First-principles data

crystal	symmetry	system	functional	remark	theoretical band gap [eV]	expt.
Pd$_2$W	Immm, #71	(001) biaxial strain, ε = +1%	DFT-HSE06	-	0.00	-
AlIn$_3$N$_4$	R3m, #160	-	MS-PBEl	doubtful: the gap is so narrow that the bands may be crossed or inverted	0.13	-
ZrSi$_2$O$_6$	P$\bar{3}$1m, #162	at the lattice parameters of ZrGe$_2$O$_6$	DFT (LDA)	-	2.95	-
GaInI$_6$	C2, #5	-	RS-DDH+SOC	-	2.18	-
Rb$_2$SCl$_4$I$_2$	I4/mmm, #139	-	r2SCAN+D4	-	1.17	-
Ge$_4$S$_7$O	P1, #1	-	DFT-HSE06	-	2.97	-
Nb$_2$Sr$_2$Se$_7$	Cmc2$_1$, #36	-	r2SCAN50	-	2.20	-
CuAl	P6/mmm, #191	uniaxial strain ε = +1.2% along [1$\bar{1}$00]	HSEsol	-	0.00	unstrained CuAl (C2/m): band gap 0 eV (metallic, no gap)
V$_2$CGe MAX phase	-	P = 3 GPa	DFT-HSE06	-	0.00	V2CGe (MAX phase, P63/mmc) at ambient pressure: band gap 0 eV (a metal, no gap)
ZnCdMg$_4$O$_6$	P$\bar{3}$m1, #164	-	DFT-HSE06	-	3.90	-
MnNi2Al	Fm-3m	-	DFT-r2SCAN	-	0.00	-
elemental iron (Fe)	Fm$\bar{3}$m, #225	-	TPSS	doubtful	0.00	Fe (Im-3m): band gap 0 eV (a metal, no gap)
PdB4	R-3m	-	DFT-HSE06	-	0.00	-
LiK$_2$P	R3m, #160	-	DFT-HSE06	-	0.52	-
Cu$_2$PtFe	P4mm, #99	-	DFT (LDA)	-	0.00	-
AgMn2GaTe4	I-42m	on the lattice of AgMn2InTe4	HISS	-	2.41	-
Ga$_7$P$_2$As$_2$Sb$_3$	R3m, #160	at the lattice parameters of In$_7$P$_2$As$_2$Sb$_3$	DFT-r2SCAN	-	0.00	-
CaPbF6	R-3	-	DFT-PBEsol	doubtful: it relaxed to a cell whose proportions differ from the given one's by over 8%	3.77	-
SnGa$_2$HgAs$_4$	I$\bar{4}$2m, #121	-	EV93	-	0.00	-
Be$_2$Si$_2$PSb$_3$	C2, #5	-	DFT-HSE06	-	1.07	-
TiNi2Si2	I4/mmm	-	N12	-	0.00	-
Hf$_2$ZrCaO$_7$	C2, #5	-	vdW-DF-C09	-	4.59	-
Al$_2$TeSe	R3m, #160	-	HSE06+D3(BJ)	-	1.72	-
AlInSb$_2$	P$\bar{4}$m2, #115	(001) biaxial strain, ε = +1%	r2SCAN+D3(BJ)	-	0.90	-
AlRh$_2$Ti	P4/mmm, #123	-	HSEsol	-	0.00	-
Rh$_3$Pt	P4/mmm, #123	-	PBEsol+SOC	-	0.00	-
GaOs	Pm$\bar{3}$m, #221	-	DFT-HSE06	-	0.00	-
ferrous telluride (FeTe)	P6$_3$/mmc, #194	at the lattice parameters of PdTe	PBEsol+DMFT	-	0.00	-
AlZn3GaSe6	R3m	on the lattice of ScZn3GaSe6	TPSS	-	0.00	-
Pt$_2$HfO$_6$	P$\bar{3}$1m, #162	-	DFT-HSE06	-	3.28	-
CuCs$_4$KO$_2$Se	P4/mmm, #123	-	GW (G0W0 from r2SCAN)	-	1.90	-
Zn$_4$SSe$_2$Te	R3m, #160	-	DFT-r2SCAN	-	0.87	-